{"compound": "a-GeTeSeS (atomic ratio Ge:Te:Se:S = 30:26:20:24)", "method": "r²SCAN+rVV10", "remark": "a learned potential made the glass; its conductivities tend to be high", "amorphous limit of thermal conductivity (Cahill–Pohl) at 300 K [W/mK]": 0.28, "high-T Cahill-Watson-Pohl minimum thermal conductivity [W/mK]": 0.28, "vL [km/s]": 2.36, "shear wave velocity [km/s]": 1.32}
{"compound": "a-Si–Ca–O–N (24.2 at.% Si, 18.2 at.% Ca, 39.8 at.% O and 17.9 at.% N)", "method": "r²SCAN+rVV10", "remark": "a learned potential made the glass", "amorphous limit of thermal conductivity (Cahill–Pohl) at 300 K [W/mK]": 1.1, "high-T Cahill-Watson-Pohl minimum thermal conductivity [W/mK]": 1.4, "vL [km/s]": 6.63, "shear wave velocity [km/s]": 3.61}
{"compound": "a-GeTeSe (atomic ratio Ge:Te:Se = 17:64:19)", "method": "r²SCAN+rVV10", "remark": "a learned potential made the glass; its conductivities tend to be high", "amorphous limit of thermal conductivity (Cahill–Pohl) at 300 K [W/mK]": 0.24, "high-T Cahill-Watson-Pohl minimum thermal conductivity [W/mK]": 0.24, "vL [km/s]": 2.20, "shear wave velocity [km/s]": 1.20}
{"compound": "a-Ge2As5Te3", "method": "r²SCAN+rVV10", "remark": "a learned potential made the glass; its conductivities tend to be high", "amorphous limit of thermal conductivity (Cahill–Pohl) at 300 K [W/mK]": 0.33, "high-T Cahill-Watson-Pohl minimum thermal conductivity [W/mK]": 0.33, "vL [km/s]": 2.65, "shear wave velocity [km/s]": 1.48}